Computed values

Ge4SeS3 (space group P-1), Mo on Ge's site, an ordered alloy, on the 2i site with 3 S neighbours at a mean 2.44 Å / HSE06 / d_NN(Mo–S) at q = +1: 2.42 Å / off-centre displacement of the Mo atom at charge +1: 0.77 Å / d_NN(Mo–S) at q = 0: 2.45 Å / off-centre displacement of the Mo atom at charge 0: 0.84 Å / d_NN(Mo–S) at q = -1: 2.44 Å / off-centre displacement of the Mo atom at charge -1: 0.90 Å
galena (PbS) (space group #225), Mo_Pb center / r2SCAN+rVV10 / d_NN(Mo–S) at q = +1: 2.55 Å / off-centre displacement of the Mo atom at charge +1: 0.02 Å